KNdTe$_{4}$ [P4/nbm, tetragonal] by r²SCAN+rVV10 shifted to the HSE06 gap → refractive index extrapolated to infinite wavelength 3.01, optical permittivity ε$_{opt}$ 9.07, real refractive index (589 nm) 4.12, Δn (long-wavelength limit) 0.838, birefringence at a wavelength of 589 nm 2.003, threshold energy for direct absorption of 1 per micrometer 1.87 eV
Sr$_{3}$Al$_{4}$ [Immm, orthorhombic] by r2SCAN → ω$_{p}$ 2.64 eV, RMS Fermi velocity 3.90 ×10⁵ m/s, ρλ 28.8 ×10⁻¹⁶ Ω m², minimum plasma frequency 1.99 eV, highest plasma frequency ω$_{p}$ in any direction 2.98 eV, ρ$_{0λ}$ along the best axis 23.9 ×10⁻¹⁶ Ω m²
FeNi$_{5}$ [C2/m, monoclinic] by r2SCAN → average atomic basin volume of iron from Bader analysis 10.1 Å³, average atomic basin volume of nickel from Bader analysis 10.9 Å³
YBiSe$_{3}$ [R3m, rhombohedral] by HSE06 → calculated E$_{g}$ 1.6 eV
Ba$_{6}$Bi$_{2}$AsP [P2$_{1}$/c, monoclinic] by r²SCAN+rVV10 → average volume per atom 44 Å^3/atom
Hf4C2Bi [R-3m] by r2SCAN → partial DOS of Hf 5d states at E$_{F}$ per eV and Hf atom 0.65, partial DOS of C 2p states at E$_{F}$ per eV and C atom 0.12, partial DOS of Bi 6s states at E$_{F}$ per eV and Bi atom 0.034, partial DOS of Bi 6p states at E$_{F}$ per eV and Bi atom 0.30
Ta3WIr4 [Pmmm] by r2SCAN → density of states at the Fermi energy 0.53 per eV per atom
YHf$_{2}$ZrN$_{4}$ [Imma, orthorhombic] by r2SCAN → minimum Hf–N interatomic distance 2.24 Å, minimum Zr–N interatomic distance 2.35 Å, minimum Y–N interatomic distance 2.38 Å
C$_{7}$H$_{3}$F$_{3}$O$_{2}$ [P2$_{1}$/c, monoclinic] by r²SCAN+rVV10 → ΔH$_{f}$ -0.7 eV atom⁻¹
SmRh$_{2}$Si$_{2}$ [I4/mmm, tetragonal] by r2SCAN → volume-specific absorption cross-section σ$_{abs}$/V of a small sphere in H₂O (400–700 nm) 21 μm²/μm³, volume-specific absorption cross-section σ$_{abs}$/V of a small sphere in H₂O (700–1350 nm) 5.0 μm²/μm³
Pd$_{4}$Pt [I4/m, tetragonal] by r2SCAN → T$_{Curie}$ 460 K, magnetic transition temperature from mean-field theory (MFT) 561 K, θ$_{CW}$ 560 K, spin wave (SW) bandwidth W$_{SW}$ 993 meV
C$_{8}$H$_{10}$Cl$_{2}$O$_{4}$Pb$_{2}$ [P2$_{1}$/c, monoclinic] by r²SCAN+rVV10 → elastic stiffness constant C$_{44}$ 14.9 GPa, elastic stiffness constant C$_{55}$ 16.2 GPa, elastic stiffness constant C$_{66}$ 13.6 GPa, elastic stiffness constant C$_{15}$ 15.8 GPa, elastic stiffness constant C$_{25}$ 8.2 GPa, elastic stiffness constant C$_{35}$ 3.0 GPa